Computed values

| compound | theory | remark | result | experiment |
|---|---|---|---|---|
| AlAs(110) [F-43m] covered by ZnSe(110) [F-43m] | r²SCAN+rVV10 with HSE06 band edges | - | VBM of the film relative to the substrate -0.53 eV | the interface of ZnSe with AlAs: valence band offset 0.4 eV (AlAs's edge is the higher) |
| F-43m ZnTe(110) on P-4m2 InGaSb2(100) [zincblende (110)], fit 3 | HSE06 | this method missed its lab check | VBM of the film relative to the substrate -0.82 eV; CBM of the film relative to the substrate 1.10 eV | - |
| InGaP<sub>2</sub>(100) [P-4m2] [zincblende (110)] covered by Lu<sub>2</sub>Sn<sub>2</sub>O<sub>7</sub>(110) [Fd-3m] | r²SCAN+rVV10 with HSE06 band edges | - | VBM of the film relative to the substrate -2.37 eV; CBM of the film relative to the substrate 0.30 eV | - |
| ZnSiN<sub>2</sub>(010) [Pna2<sub>1</sub>] covered by GeAsSe(001) [Pnna] | r²SCAN+rVV10 with HSE06 band edges | - | VBM of the film relative to the substrate 0.22 eV; CBM of the film relative to the substrate -2.38 eV | - |
| P42/mnm SnO2(100) on P-3m1 HfSe2(0001) | r²SCAN+rVV10 with HSE06 band edges | - | VBM of the film relative to the substrate -2.70 eV; CBM of the film relative to the substrate -0.85 eV | - |
| KLaTe<sub>2</sub>(01-12) [R-3m] covered by AgScO<sub>2</sub>(01-12) [R-3m] | r²SCAN+rVV10 with HSE06 band edges | - | VBM of the film relative to the substrate -1.50 eV; CBM of the film relative to the substrate 0.06 eV | - |
| RbBr(100) [Fm-3m] covered by CdO(100) [Fm-3m] | r²SCAN+rVV10 with HSE06 band edges | - | VBM of the film relative to the substrate 1.82 eV; CBM of the film relative to the substrate -2.67 eV | - |
| HfS<sub>3</sub>(001) [P2<sub>1</sub>/m] covered by RbH(110) [Fm-3m] | r²SCAN+rVV10 with HSE06 band edges | - | VBM of the film relative to the substrate 1.31 eV; CBM of the film relative to the substrate 3.27 eV | - |
| AgI(100) [F-43m] covered by CuInTe<sub>2</sub>(001) [I-42d], lattice match 2 | r²SCAN+rVV10 with HSE06 band edges | not checked against measurements | VBM of the film relative to the substrate 0.54 eV; CBM of the film relative to the substrate -0.90 eV | - |
| CaZnF<sub>4</sub>(112) [I4<sub>1</sub>/a] covered by RbLaO<sub>2</sub>(0001) [R-3m] | r²SCAN+rVV10 with HSE06 band edges | - | VBM of the film relative to the substrate 6.84 eV; CBM of the film relative to the substrate 3.77 eV | - |
| CaF<sub>2</sub>(110) [Fm-3m] covered by Sb<sub>2</sub>Se<sub>3</sub>(101) [Pnma] | r²SCAN+rVV10 with HSE06 band edges | - | VBM of the film relative to the substrate 3.17 eV; CBM of the film relative to the substrate -4.98 eV | - |
| BaGeO<sub>3</sub>(001) [P2<sub>1</sub>2<sub>1</sub>2<sub>1</sub>] covered by Si<sub>3</sub>N<sub>4</sub>(11-20) [P6<sub>3</sub>/m] | r²SCAN+rVV10 with HSE06 band edges | - | VBM of the film relative to the substrate 2.74 eV; CBM of the film relative to the substrate 3.02 eV | - |